1. bare Ge(100), with buckled dimers (p(2×2)), C atom (bonded to 2 H and 2 C; one of 2 alike) of intact adsorbed BuSH, coverage 0.78 per nm²: HSE06 ΔSCF on r²SCAN+rVV10 geometries (remark: not checked against measurements) core-level C 1s binding-energy shift (relative to C bonded to 2 H and 2 C in gaseous BuSH, the lower in binding energy of 2 such) -0.71 eV
2. hydroxylated hexagonal La2O3(0001) (10.0 OH/nm²), C atom (in C2H3O2; bonded to 3 H and C) of the adsorbed product of the step OH* + AcOH → OAc* + H2O, surface coverage 0.83 nm⁻²: PBEsol ΔSCF on r²SCAN+rVV10 geometries (remark: not checked against measurements; one of several forms of this termination; the surface is metastable, as it has a lower form; the product may have lower forms; a little less sure, as it converged slowly) ΔE_B(C 1s) relative to C coordinated by 3 H and one C in AcOH gas -1.88 eV
3. 4H-SiC(11-20) with an overlayer of SiO2, C atom (bonded to 1 C at 1.56 Å and 3 Si at 1.92 to 1.95 Å; 1.7 Å from the defect's centre; 2.4 Å into the 4H-SiC from the interface) at a Si vacancy (charge +1; spin moment 1 μB; 3.8 Å into the 4H-SiC from the interface) in a stack: PBEsol ΔSCF on HSE06 geometries (remark: atoms' shifts narrowly missed their lab check; one small model of the interface; the mean of any spin-split line; atoms move off their sites) C 1s core-level shift relative to the same atom in the defect-free structure 1.00 eV
4. α-cristobalite SiO2(101) with OSiMe3 and OH coverages of 2.4 and 2.4 nm⁻², C atom (in a molecule with no bond to the surface; bonded to 3 H and C; one of 2 alike) of intact adsorbed iPrOH, surface coverage 0.61 nm⁻²: r²SCAN ΔSCF on r²SCAN+rVV10 geometries (remark: not checked against measurements; one of several forms of this termination) core-level C 1s binding-energy shift relative to C bonded to 3 H and C in gaseous iPrOH, a mean over 2 such atoms -0.95 eV, initial-state part of the C 1s shift (relative to C bonded to 3 H and C in gaseous iPrOH, a mean over 2 such atoms) 0.00 eV, final-state (screening) part of the C 1s shift (relative to C bonded to 3 H and C in gaseous iPrOH, a mean over 2 such atoms) -0.95 eV
5. bare Pd(111), C atom (bonded to O and 2 C, and to Pd of the surface; C-O 1.33 Å, C-C 1.47 to 1.53 Å, C-surface Pd 2.12 Å) of intact adsorbed hexafluoroacetylacetone (enol), coverage 0.95 per nm²: RPBE ΔSCF on r²SCAN+rVV10 geometries (remark: not checked against measurements) core-level C 1s binding-energy shift (relative to C bonded to O and 2 C in gaseous Hhfac, 1.23, 1.43 and 1.54 Å from its heavy neighbours, after adding the adsorbate-free surface's work function) -3.45 eV
6. bare Cu(100), C atom (in C2H5; bonded to 2 H and C, and to 2 Cu of the surface) of the adsorbed product of the step ZnEt2 → ZnEt* + Et*, coverage 0.99 per nm²: PBEsol ΔSCF on r²SCAN+rVV10 geometries (remark: not checked against measurements; the product may have lower forms) C 1s core-level shift vs. C bonded to 3 H and C in gaseous DEZ (adsorbate-free surface work function added) -2.17 eV
7. pristine GaAs(110), C atom (bonded to 3 H and C; 2.7 Å above the adsorbate-free surface's top heavy atom) of intact adsorbed AlEt3, surface coverage 0.74 nm⁻²: HSE06 ΔSCF on r²SCAN+rVV10 geometries (remark: not checked against measurements; partly dissociated, with a bond stretched by over 18%) ΔE_B(C 1s) relative to C bound to 3 H and C in the free Al(C2H5)3 molecule -0.42 eV
8. (2×2)-O/Ru(0001) (0.25 ML, hcp hollow), C atom (bonded to H and 2 C, and to Ru of the surface; one of 2 alike) of intact adsorbed Pt(MeCp)Me3, surface coverage 0.99 nm⁻²: r²SCAN ΔSCF on r²SCAN+rVV10 geometries (remark: not checked against measurements; partly dissociated, with a bond stretched by over 18%) core-level C 1s binding-energy shift (relative to C bonded to H, 2 C and Pt in gaseous Pt(MeCp)Me3, a mean over 2 such atoms, after adding the adsorbate-free surface's work function) -1.52 eV, initial-state part of the C 1s shift (relative to C bonded to H, 2 C and Pt in gaseous Pt(MeCp)Me3, a mean over 2 such atoms, after adding the adsorbate-free surface's work function) 0.88 eV, final-state (screening) part of the C 1s shift (relative to C bonded to H, 2 C and Pt in gaseous Pt(MeCp)Me3, a mean over 2 such atoms, after adding the adsorbate-free surface's work function) -2.40 eV